PtMnSeS3 [Cm, #8] by r2SCAN+rVV10 => net magnetic moment 0.50 μB/atom
In5AlAs4Sb2 [P3m1] by HISS => volume 28.9 Å³/atom
Cu5NiRh4 [P3m1, #156], ε_biax = +1% in the (0001) plane by DFT (LDA) => density of states within about 0.2 eV of the Fermi level 1.095 states/eV per atom, spin polarisation near the Fermi level -11.45 %, largest spin moment on one atom 0.553 μB
Ni5In2 [Cccm] by DFT-r2SCAN => density of states within about 0.4 eV of the Fermi level 0.947 states/eV per atom
Ti5W [P6/mmm] by DFT-r2SCAN => volume 16.6 Å³/atom
Ti2Ru2CoCuAl2 [I-4] by r2SCAN+rVV10 => density of states within about 0.4 eV of the Fermi level 0.418 states/eV per atom, energy relative to the P-4m2 order with 100% unlike pairs -12.01 meV/atom
SrB2S4 [R-3] by PBEsol+D3 => formation energy -1.01 eV/atom
V3N [P-6m2, #187], lattice parameters set to Mn3N values by DFT-PBEsol => density of states within about 0.2 eV of the Fermi level 1.127 states/eV per atom, mean Fermi velocity 2.177 10⁵ m/s